Computed values

Pt₂MgCa₂ [No. 71], Fuchs–Sondheimer p = 0, no grain-boundary scattering, averaged over orientations by r2SCAN with spin–orbit coupling + a Boltzmann size-effect model (remark: not checked against measurements; its bulk resistivity comes from a calculation that missed its lab check) -> electrical resistivity as a 5 nm thin film at 295 K 28.0 μΩ·cm, electrical resistivity as a 10 nm thin film at 295 K 20.3 μΩ·cm, electrical resistivity as a 20 nm thin film at 295 K 16.1 μΩ·cm, electrical resistivity as a 50 nm thin film at 295 K 13.6 μΩ·cm
9R Li, Fuchs–Sondheimer p = 0, no grain-boundary scattering, averaged over orientations by RPBE + a Boltzmann size-effect model -> electrical resistivity as a 5 nm thin film at 295 K 18.8 μΩ·cm, electrical resistivity as a 10 nm thin film at 295 K 14.2 μΩ·cm, electrical resistivity as a 20 nm thin film at 295 K 11.8 μΩ·cm, electrical resistivity as a 50 nm thin film at 295 K 10.3 μΩ·cm